Q: What does PBEsol+D3(BJ) give for a neutral In self-interstitial (In_i) in monoclinic AlAs5In7Sb3 [Pm] (pure-element reservoirs, 32-atom supercell) (remark: doubtful: it includes the strain energy of another functional's geometry)?
A: The formation energy E_f is 1.89 eV.